Simulation summary

## InGaZnO₄ (amorphous, quench rate = 3 K/ps), Ga atom (bonded to 4 O; 3.85 Å from the defect) at an O vacancy holding one H (charge -1; as H on metal; the missing O was bonded to 2 In and 1 Ga; nearest metals Ga at 1.5 Å, In at 1.8 Å, In at 2.3 Å, Zn at 3.1 Å and Zn at 3.2 Å)
HSE06 on r2SCAN geometries results
remark: such values missed their lab check; a learned potential made the glass; it may ionize in a larger cell; metals trap two of the electrons, and in HSE06 such forms are almost never as stable as charge +1
quadrupole coupling C_Q of ⁷¹Ga: 24.1 MHz

## amorphous SiO2 with 4.1 OH per nm², band of the O-H stretch of hydrogen-bonded OH bonded to Si (one mode per cell) at the reacting site after the step O-H* + O-SiH3* → (O)2SiH2* + H2 (earlier: SiH3(NiPr2) binds at O-H and loses NiPr2 as HNiPr2), 1.5 nm² cell
r2SCAN+rVV10 results
remark: not checked against measurements; one small patch, and a learned potential made the glass; the product may have lower forms
infrared intensity (per cell, field normal to the surface): 0.2 km/mol